Simulation summary

r²SCAN+U with independent particles and r²SCAN+U's gap gives α-Fe2O3 (R-3c) (gap: own, wavelength: 193, thickness: 500) a spread of the absorption onset energy E_onset between polarisations of 0.01 eV, an absorption coefficient at 193 nm of 103.93 per μm, a photovoltaic efficiency limit for an absorber thickness of 500 nm of 12.7 % and an independent-particle electronic dielectric constant of 6.39. When Fe2O3 (R-3c) is measured, the electronic permittivity is 6.7 (α, along c, 298 K, infrared-active phonon modes).

r²SCAN+U predicts that Mg3NiO4 (R-3m) has a theoretical smallest valence-to-conduction band separation at the same k-point of 4.43 eV.

r²SCAN+U gives Cu3O5B (P2_1/c) a modulus of rigidity of 46 GPa and a tensile modulus of 115 GPa.

DD-r²SCANH with spin-orbit coupling gives Cs2GeCl2F2 (Pnma) a theoretical band gap of 6.89 eV.

r²SCAN gives TlTi2C (R-3m) a formation energy per atom of -0.66 eV/atom.

r²SCAN+rVV10 predicts that Hf4AlS8 (F-43m) has a modulus of rigidity of 35 GPa and a tensile modulus of 92 GPa.

r²SCAN predicts that AgRhDy2(211) (Fm-3m) has a work function φ of 3.21 eV.

PBEsol predicts that InMg2Ac (Fm-3m) has a net spin moment of 0.00 μB per atom.

HSE06 predicts that Li2CN2 (lithium cyanamide) (I4/mmm) has a theoretical band gap of 4.89 eV.

r²SCAN gives CaRhIn4 (Pmma) a net spin moment of 0.00 μB per atom.

r²SCAN predicts that BiLaCa4Te4 (I4/m) has a B_0 of 41 GPa.

r²SCAN gives VTa2N5(001) (Cmcm) (remark: may be polar) a surface energy per unit area of 1.24 J m-2.

r²SCAN predicts that AgCu2PSe4 (I-42m) has a modulus of rigidity of 20 GPa and a tensile modulus of 54 GPa.

r²SCAN predicts that Zr2HfN4 (R-3m) has a B_0 of 217 GPa.

r²SCAN+U predicts that FeZnOF3 (P2_1/m) has a formation energy per atom of -2.27 eV/atom.

an independent-particle absorption spectrum (r²SCAN, shifted to HSE06's gap) gives In2TaNbO6 (R3) a theoretical absorption onset offset E_onset − E_g of 0.75 eV, a birefringence at a wavelength of 589 nm of 0.024 and a refractive index at a wavelength of 589 nm of 2.33.

r²SCAN+DMFT at 600 K with no U on the anions gives VPbO3 (Imma) a photon energy at α = 5 × 10⁴ cm⁻¹ for an insulator in DMFT of 1.3 eV, an α_sol (200 nm insulator film, DMFT) of 61 %, an absorption coefficient at a wavelength of 633 nm from dynamical mean-field theory of 8.4 per μm and a R(633 nm) from DMFT of 19 %.

r²SCAN+rVV10 gives KTiO10N3 (P2_1) a theoretical band gap of 2.83 eV.

HSEsol predicts that Ga3AsP3H3 (Cmc2_1) (no spin) has a theoretical band gap of 1.65 eV.

r²SCAN gives Ti2La3Ge4N11(201) (Pc) (remark: may be polar) a surface energy per unit area of 1.45 J m-2.

r²SCAN gives Hf2Ti5N9 (C2/m) a cell volume per atom of 10.2 Å3/atom.

r²SCAN gives Ni4PrB (P6/mmm) a spin polarization of the current (negative for minority spin) of 0.00 %, a lowest plasma frequency ω_p along any direction of 2.55 eV, a largest principal value of the plasma frequency tensor of 4.77 eV, a ρλ of 17.3 10⁻¹⁶ Ω m², a best-axis resistivity scaling figure of merit ρ_0 × λ of 9.4 10⁻¹⁶ Ω m² and a ρλ along the worst axis of 29.7 10⁻¹⁶ Ω m².

r²SCAN gives MoSc8B12O3(01-18) (P-3m1) a work function φ of 3.40 eV.

r²SCAN gives NaGa3(SeO4)2F6 (R-3m) an electron effective mass m* of 0.57 mₑ.